r2SCAN gives a substitutional antimony impurity at the sulfur site in Na<sub>5</sub>Co<sub>2</sub>S<sub>4</sub>Br [Imm2, #44] (site fraction 1/12) a theoretical widest gap in the density of states around E<sub>F</sub> of 0.614 eV and a theoretical E<sub>gap</sub> (HOMO-LUMO) of 0.544 eV.

PBEsol predicts that F substituting for O (3-fold site) in SrCuO2 [Cmcm] (1 in 16) has a near-Fermi-level density of states (DOS, window half-width ≈ 0.4 eV) of 0.217 states/eV per atom.

MACE-MPA-0 (machine-learned potential) predicts that RuCo2Rh3Al6 [Pmm2] has a G<sub>VRH</sub> of 115.7 GPa, a VRH Young's modulus of 290.2 GPa, a maximum zone-centre vibrational frequency of the computational cell of 376.9 1/cm, a Poisson's ratio (Voigt–Reuss–Hill average) of 0.255, a speed of sound (longitudinal, polycrystalline) of 6.899 km/s and an isotropic aggregate V<sub>S</sub> of 3.959 km/s.

MS-PBEl predicts that ordered Ga<sub>0.5</sub>Al<sub>0.5</sub>Te<sub>0.125</sub>Se<sub>0.375</sub>S<sub>0.5</sub> [P3m1, #156] (remark: doubtful: it includes the strain energy of another functional's geometry) has a ΔE<sub>f</sub> of -0.7 eV per atom.